DFT results

Li2SrTa2O7 (Cmcm) by r2SCAN → rms vibrational amplitude of lithium along a single axis at T = 0 K 0.089 Å, rms vibrational amplitude of strontium along a single axis at T = 0 K 0.040 Å, rms vibrational amplitude of tantalum along a single axis at T = 0 K 0.027 Å, rms vibrational amplitude of oxygen along a single axis at T = 0 K 0.058 Å
Ag2SnCl6 (R-3) by r2SCAN+rVV10 → rms vibrational amplitude of silver along a single axis at T = 0 K 0.060 Å, rms vibrational amplitude of tin along a single axis at T = 0 K 0.041 Å, rms vibrational amplitude of chlorine along a single axis at T = 0 K 0.061 Å
Cs2KFeF6 double perovskite by r2SCAN+U → rms vibrational amplitude of cesium along a single axis at T = 0 K 0.047 Å, rms vibrational amplitude of potassium along a single axis at T = 0 K 0.055 Å, rms vibrational amplitude of iron along a single axis at T = 0 K 0.042 Å, rms vibrational amplitude of fluorine along a single axis at T = 0 K 0.074 Å
CaYP7O20 (C2/c) by r2SCAN → rms vibrational amplitude of calcium along a single axis at T = 0 K 0.049 Å, rms vibrational amplitude of yttrium along a single axis at T = 0 K 0.038 Å, rms vibrational amplitude of phosphorus along a single axis at T = 0 K 0.045 Å, rms vibrational amplitude of oxygen along a single axis at T = 0 K 0.068 Å
orthorhombic perovskite ScVO3 by r2SCAN+U → rms vibrational amplitude of scandium along a single axis at T = 0 K 0.043 Å, rms vibrational amplitude of vanadium along a single axis at T = 0 K 0.036 Å, rms vibrational amplitude of oxygen along a single axis at T = 0 K 0.055 Å
Na2Y2O(BO3)2 (P21/c) by r2SCAN → rms vibrational amplitude of sodium along a single axis at T = 0 K 0.067 Å, rms vibrational amplitude of yttrium along a single axis at T = 0 K 0.035 Å, rms vibrational amplitude of boron along a single axis at T = 0 K 0.053 Å, rms vibrational amplitude of oxygen along a single axis at T = 0 K 0.059 Å
KMg(NH)(NH2) (Pnma) by r2SCAN → rms vibrational amplitude of potassium along a single axis at T = 0 K 0.069 Å, rms vibrational amplitude of magnesium along a single axis at T = 0 K 0.056 Å, rms vibrational amplitude of nitrogen along a single axis at T = 0 K 0.073 Å, rms vibrational amplitude of hydrogen along a single axis at T = 0 K 0.165 Å
A15 V3Ir (Pm-3n) by r2SCAN → rms vibrational amplitude of vanadium along a single axis at T = 0 K 0.038 Å, rms vibrational amplitude of iridium along a single axis at T = 0 K 0.026 Å
SrRu2O6 (P-31m) by r2SCAN → rms vibrational amplitude of strontium along a single axis at T = 0 K 0.042 Å, rms vibrational amplitude of ruthenium along a single axis at T = 0 K 0.033 Å, rms vibrational amplitude of oxygen along a single axis at T = 0 K 0.057 Å
LaCuSe2 (P2/m) by r2SCAN+rVV10 → rms vibrational amplitude of lanthanum along a single axis at T = 0 K 0.037 Å, rms vibrational amplitude of copper along a single axis at T = 0 K 0.054 Å, rms vibrational amplitude of selenium along a single axis at T = 0 K 0.043 Å
BiSbTe (Pnma) by r2SCAN+rVV10 → rms vibrational amplitude of bismuth along a single axis at T = 0 K 0.039 Å, rms vibrational amplitude of antimony along a single axis at T = 0 K 0.043 Å, rms vibrational amplitude of tellurium along a single axis at T = 0 K 0.043 Å
BaMn(BO3)2 (R-3) by r2SCAN+U → rms vibrational amplitude of barium along a single axis at T = 0 K 0.038 Å, rms vibrational amplitude of manganese along a single axis at T = 0 K 0.036 Å, rms vibrational amplitude of boron along a single axis at T = 0 K 0.052 Å, rms vibrational amplitude of oxygen along a single axis at T = 0 K 0.057 Å
SrSi7N10 (Pc) by r2SCAN → rms vibrational amplitude of strontium along a single axis at T = 0 K 0.054 Å, rms vibrational amplitude of silicon along a single axis at T = 0 K 0.039 Å, rms vibrational amplitude of nitrogen along a single axis at T = 0 K 0.051 Å
CoFeO(PO4) (Pnma) by r2SCAN+U → rms vibrational amplitude of cobalt along a single axis at T = 0 K 0.041 Å, rms vibrational amplitude of iron along a single axis at T = 0 K 0.040 Å, rms vibrational amplitude of phosphorus along a single axis at T = 0 K 0.039 Å, rms vibrational amplitude of oxygen along a single axis at T = 0 K 0.057 Å
Sc3IrO6 (R-3) by r2SCAN → rms vibrational amplitude of scandium along a single axis at T = 0 K 0.040 Å, rms vibrational amplitude of iridium along a single axis at T = 0 K 0.026 Å, rms vibrational amplitude of oxygen along a single axis at T = 0 K 0.053 Å
langasite-type Sr3Ga3NbSi2O14 by r2SCAN → rms vibrational amplitude of strontium along a single axis at T = 0 K 0.041 Å, rms vibrational amplitude of gallium along a single axis at T = 0 K 0.038 Å, rms vibrational amplitude of niobium along a single axis at T = 0 K 0.034 Å, rms vibrational amplitude of silicon along a single axis at T = 0 K 0.042 Å, rms vibrational amplitude of oxygen along a single axis at T = 0 K 0.059 Å
SrIr2 (Fd-3m) by r2SCAN → rms vibrational amplitude of strontium along a single axis at T = 0 K 0.039 Å, rms vibrational amplitude of iridium along a single axis at T = 0 K 0.033 Å
Tl2TcF6 (P-3m1) by r2SCAN → rms vibrational amplitude of thallium along a single axis at T = 0 K 0.047 Å, rms vibrational amplitude of technetium along a single axis at T = 0 K 0.040 Å, rms vibrational amplitude of fluorine along a single axis at T = 0 K 0.075 Å
FeCrTeO6 (P42nm) by r2SCAN+U → rms vibrational amplitude of iron along a single axis at T = 0 K 0.038 Å, rms vibrational amplitude of chromium along a single axis at T = 0 K 0.035 Å, rms vibrational amplitude of tellurium along a single axis at T = 0 K 0.027 Å, rms vibrational amplitude of oxygen along a single axis at T = 0 K 0.052 Å
antifluorite Na2Te by r2SCAN+rVV10 → rms vibrational amplitude of sodium along a single axis at T = 0 K 0.075 Å, rms vibrational amplitude of tellurium along a single axis at T = 0 K 0.045 Å
SrPt2O6 (P-31m) by r2SCAN → rms vibrational amplitude of strontium along a single axis at T = 0 K 0.043 Å, rms vibrational amplitude of platinum along a single axis at T = 0 K 0.028 Å, rms vibrational amplitude of oxygen along a single axis at T = 0 K 0.057 Å
Sc4Co7Ge6 (Im-3m) by r2SCAN → rms vibrational amplitude of scandium along a single axis at T = 0 K 0.044 Å, rms vibrational amplitude of cobalt along a single axis at T = 0 K 0.039 Å, rms vibrational amplitude of germanium along a single axis at T = 0 K 0.037 Å
Ba3Ti2MoO9 (C2/m) by r2SCAN+U → rms vibrational amplitude of barium along a single axis at T = 0 K 0.034 Å, rms vibrational amplitude of titanium along a single axis at T = 0 K 0.041 Å, rms vibrational amplitude of molybdenum along a single axis at T = 0 K 0.030 Å, rms vibrational amplitude of oxygen along a single axis at T = 0 K 0.057 Å
Ge2ON2 (Imm2) by r2SCAN → rms vibrational amplitude of germanium along a single axis at T = 0 K 0.034 Å, rms vibrational amplitude of oxygen along a single axis at T = 0 K 0.058 Å, rms vibrational amplitude of nitrogen along a single axis at T = 0 K 0.052 Å
FeRuP4 (P2/m) by r2SCAN → rms vibrational amplitude of iron along a single axis at T = 0 K 0.034 Å, rms vibrational amplitude of ruthenium along a single axis at T = 0 K 0.029 Å, rms vibrational amplitude of phosphorus along a single axis at T = 0 K 0.042 Å
SrSnTeO6 (P312) by r2SCAN → rms vibrational amplitude of strontium along a single axis at T = 0 K 0.041 Å, rms vibrational amplitude of tin along a single axis at T = 0 K 0.032 Å, rms vibrational amplitude of tellurium along a single axis at T = 0 K 0.030 Å, rms vibrational amplitude of oxygen along a single axis at T = 0 K 0.056 Å
full-Heusler Ru2ZrSn by r2SCAN → rms vibrational amplitude of ruthenium along a single axis at T = 0 K 0.032 Å, rms vibrational amplitude of zirconium along a single axis at T = 0 K 0.032 Å, rms vibrational amplitude of tin along a single axis at T = 0 K 0.031 Å
Ti4GaC3 MAX phase by r2SCAN → rms vibrational amplitude of titanium along a single axis at T = 0 K 0.036 Å, rms vibrational amplitude of gallium along a single axis at T = 0 K 0.046 Å, rms vibrational amplitude of carbon along a single axis at T = 0 K 0.050 Å
ZnCoAl4O8 (F-43m) by r2SCAN+U → rms vibrational amplitude of zinc along a single axis at T = 0 K 0.038 Å, rms vibrational amplitude of cobalt along a single axis at T = 0 K 0.038 Å, rms vibrational amplitude of aluminum along a single axis at T = 0 K 0.042 Å, rms vibrational amplitude of oxygen along a single axis at T = 0 K 0.048 Å
CaCu2S2 (P-3m1) by r2SCAN → rms vibrational amplitude of calcium along a single axis at T = 0 K 0.050 Å, rms vibrational amplitude of copper along a single axis at T = 0 K 0.055 Å, rms vibrational amplitude of sulfur along a single axis at T = 0 K 0.050 Å
Rb3KNa2Bi2 (P3m1) by r2SCAN+rVV10 → rms vibrational amplitude of rubidium along a single axis at T = 0 K 0.059 Å, rms vibrational amplitude of potassium along a single axis at T = 0 K 0.074 Å, rms vibrational amplitude of sodium along a single axis at T = 0 K 0.081 Å, rms vibrational amplitude of bismuth along a single axis at T = 0 K 0.042 Å
K2BiF5 (Pnma) by r2SCAN → rms vibrational amplitude of potassium along a single axis at T = 0 K 0.063 Å, rms vibrational amplitude of bismuth along a single axis at T = 0 K 0.035 Å, rms vibrational amplitude of fluorine along a single axis at T = 0 K 0.073 Å